TaNO (space group I41md) / LDA / energy relative to the P21/c structure 136.7 meV/atom
germania (space group I4₁/amd, no. 141) / MACE-MPA-0 (machine-learned potential) / energy relative to the P21/c structure 61.22 meV/atom
anatase-type ZrO2 (space group I41/amd) / PET-OMat-S (machine-learned potential) / energy relative to the P21/c structure 7.09 meV/atom